Sr2SeS (space group R-3m) was studied in r2SCAN+rVV10, where its computed band-gap energy equals 2.64 eV.
As measured, BaTiO3 (P4mm) has a smallest direct gap of 3.05 eV (298 K, optical absorption) and a band gap of 3.2 eV (tetragonal). tetragonal perovskite barium titanium oxide was studied in HSE, where its computed lowest direct bandgap equals 3.77 eV and its computed band gap in the presence of spin-orbit coupling equals 3.31 eV.
Within AMSET (on r2SCAN's bands), Zn2Ge3O8 (space group P4332, cubic) (wavelength: 248, thickness: 2000, diameter: 80, bias: 5, gap: HSE06, bands: semilocal, electron mobility: 70) (remark: with an input set by hand) is found to have a hole mobility in the photodiode of 9.2 cm² V⁻¹ s⁻¹.
Within HSE, Sr4RuO6 (space group R-3c, rhombohedral) is found to have a computed lowest direct bandgap of 1.94 eV and a computed band gap in the presence of spin-orbit coupling of 1.86 eV.
Within r²SCAN, Cs2K2Cd3O5 (space group P-1, triclinic) is found to have a lattice contribution to the thermal conductivity along a at room temperature (Boltzmann transport, r2SCAN functional) of 0.83 W/(m·K), a lattice contribution to the thermal conductivity along b at room temperature (Boltzmann transport, r2SCAN meta-GGA) of 0.79 W/(m·K), a phonon thermal conductivity along the c axis at room temperature from r2SCAN Boltzmann transport calculations of 0.93 W/(m·K), a phonon MFP at 50% of cumulative κL at room temperature from the Boltzmann transport equation with r2SCAN of 16.5 nm, a directionally averaged lattice thermal conductivity κl at room temperature for a monoisotopic composition (Peierls–Boltzmann equation, r2SCAN) of 0.87 W/(m·K) and a τ_4ph⁻¹/τ_tot⁻¹ for heat-carrying modes (r2SCAN-BTE, T = 300 K) of 13.0 %.
Within r²SCAN, Bi4O4Se3 (space group Amm2, orthorhombic) is found to have an ε∞ (r2SCAN) of 11.25.
Within G0W0 from r2SCAN, Y4PdZn (space group F-43m, cubic) is found to have an excited-electron lifetime at 2 eV from one-shot GW of 3.55 fs, a G₀W₀ IMFP for 2 eV electrons of 0.4 nm, a G₀W₀ IMFP for 5 eV electrons of 0.1 nm, an inelastic lifetime τ of 2 eV holes in the G0W0 approximation of 2.0 fs and an inelastic mean free path (IMFP) of 2 eV holes from G₀W₀ of 0.5 nm.
Within r²SCAN, Na5Gd4Si4O16F (space group I-4, tetragonal) (remark: the magnetic order is undecided) is found to have a total magnetic moment per atom of 0.00 μB/atom.
U2RhC2 (space group I4/mmm, tetragonal) was studied in r²SCAN, where its bulk modulus K equals 165 GPa.
AgAuZn2 (space group Fm-3m) was studied in r²SCAN, where its calculated density equals 11.65 g/cm3, its E_hull (compound itself excluded from the hull) equals -5 meV/atom and its D(EF) equals 0.23 per eV per atom.
Sc5Au3 (space group P63/mcm, hexagonal) was studied in r2SCAN+rVV10, where its mean atomic volume equals 20.4 Å^3/atom.
Within r2SCAN+rVV10, Sc3N2S (space group P-3m1) is found to have a bulk modulus K of 168 GPa.